## CuAl2-type AgIn2, Cr-on-In substitution (Cr_In), substituted fraction x = 1/16
PBEsol results
electronic density of states near the Fermi level (within about 0.4 eV): 0.403 states/eV per atom
spin polarization near the Fermi level: 2.19 %
total spin magnetic moment of the cell: 4.209 μ_B
maximum local spin moment: 3.957 μ_B

## GaAl2PAs2 in Immm, orthorhombic, (001) facet, film 22.7 angstroms in thickness
r²SCAN+D3(BJ) results
electronic density of states near the Fermi level (within about 0.2 eV): 0.340 states/eV per atom

## HfMoN2 in P-6m2, hexagonal, (11-20) facet, film 5.9 angstroms in thickness
r²SCAN results
E_surf: 2.4 J m⁻²

## NiAu5Cu6 in Cmmm, orthorhombic
MACE-MPA-0 (machine-learned potential) results
G_Hill: 40.28 GPa
modulus of elasticity (Hill average): 110.1 GPa
isotropic Poisson ratio (VRH): 0.367
polycrystalline longitudinal sound velocity: 3.752 km s⁻¹
isotropic aggregate V_S: 1.722 km s⁻¹
Debye temperature from elastic constants: 236.8 K

## Ta3RuSe8 in Cm, Sb substituting for Se (site 3 of 4), 1 in 16
MS-PBEl results
remark: doubtful: the cells may differ in a second way, such as a distortion that only some of them made, so their differences needn't come from the stated change
electronic density of states near the Fermi level (within about 0.4 eV): 0.405 states/eV per atom

## Y2Pt2Bi in P4/mbm, tetragonal, neutral Y-site vacancy (V_Y), supercell of 30 atoms
r²SCAN+SOC results
electronic density of states near the Fermi level (within about 0.4 eV): 0.430 states/eV per atom

## MoPt3 in P6_3/mmc, hexagonal
PBEsol results
elastic stiffness c33: 492.3 GPa
elastic stiffness c44: 89.60 GPa
isotropic Poisson ratio (VRH): 0.331
polycrystalline longitudinal sound velocity: 4.873 km s⁻¹
isotropic aggregate V_S: 2.450 km s⁻¹
Debye temperature from elastic constants: 331.6 K

## Ba2SrGe6 in Immm, orthorhombic
PBEsol results
remark: without LO-TO splitting
highest phonon wavenumber at q = 0 (without LO–TO splitting): 263 cm-1

## BaPdCuSb2 in P4/nmm, tetragonal
HSE06 results
remark: doubtful
electronic density of states near the Fermi level (within about 0.2 eV): 0.302 states/eV per atom

## Sn8Si7C in P1, triclinic
r²SCAN+SOC results
electronic density of states near the Fermi level (within about 0.4 eV): 0.120 states/eV per atom

## ZrPt7Si2 in I4/mmm, tetragonal, (100) facet, film 7.9 angstroms in thickness
r²SCAN results
E_surf: 2.0 J m⁻²

## TaMo3Se8 in P-6m2, hexagonal, Br-on-Se substitution (Br_Se) (site 4 of 4), substituted fraction x = 1/24
r²SCAN+D3(BJ) results
electronic density of states near the Fermi level (within about 0.4 eV): 0.361 states/eV per atom

## FrK2H3 in P-3m1, (11-20) surface, 4.1 Å film
HSE06 results
CBM depth below vacuum: 0.8 eV

## NbMoCoAl9 in P312, trigonal
HSE06 results
electronic density of states near the Fermi level (within about 0.4 eV): 0.392 states/eV per atom

## Ti5WGe2Si2 in Cmmm, orthorhombic, (100) facet, film 5.3 angstroms in thickness
rev-vdW-DF2 results
workfunction: 4.0 eV

## La2Pd4InAl3 in C222, Cd substituting for Al (5-fold site), 1 in 9
PBEsol results
electronic density of states near the Fermi level (within about 0.4 eV): 0.653 states/eV per atom